DFT results

InGa₃N₄ in #8, (100) plane strained biaxially by -1%; GFN1-xTB (tight binding); energy relative to the unstrained cell: 1.617 meV/atom; mean in-plane stress, positive in tension: -1.906 GPa